A two-dimensional (2D) nanosheet of ferrous iodide [P-3m1] (3-layer stack) was studied in rVV10, where its work function Φ equals 5.22 eV.